[DFT (r2SCAN)] Ti5VIr6 (#71): formation energy per atom = -0.92 eV per atom
[DFT (r2SCAN)] Ra4Au (Pm-3m): unscreened Drude plasma frequency ħω_p = 2.24 eV, energy of the lowest-lying plasmon = 3.99 eV, optical transparency window width ΔE above the plasmon = 0.00 eV, plasmonic FOM (−Re ε/Im ε) at 633 nm = 0.60, solar absorptance of an opaque sample = 40 %, light transmittance τ_v of a 10 nm layer = 42 %
[DFT (r2SCAN)] Ir2Ga (#12): reflectance at 450 nm = 54 %, reflectance at 550 nm = 61 %, reflectance at 633 nm = 61 %, reflectance at 650 nm = 61 %
[hybrid DFT (HSE06)] Ba3In2MoO9 (#164): computed E_g^dir = 3.05 eV, computed band-gap energy (incl. SOC) = 2.98 eV